Calculated properties

Hf5Ti2C7 in P-1, no. 2, Ta on the Hf site (Ta_Hf) (site 3 of 3), 1/10 substitution by HISS => density of states within about 0.4 eV of the Fermi level 0.097 states/eV per atom
LaAuAl in Imm2, no. 44, neutral La-on-Au antisite (La_Au), simulation box of 24 atoms by r2SCAN+SOC => density of states within about 0.4 eV of the Fermi level 0.648 states/eV per atom
TaNb2N3 in P21/m by PBEsol => density of states within about 0.4 eV of the Fermi level 0.206 states/eV per atom
RuCu3Al8 in Pm-3m, no. 221, neutral Ru-on-Al antisite (Ru_Al), simulation box of 24 atoms by BEEF-vdW => density of states within about 0.4 eV of the Fermi level 0.422 states/eV per atom